When Sr4CrO6 [C2/c] is calculated with DFT (r2SCAN), the largest atomic spin magnetic moment is 2.030 μ_B.
We ran PET-OMAD-S (machine-learned potential) on MgZnSn2O6 [R3] and found that its elastic stiffness coefficient c44 is 50.20 GPa.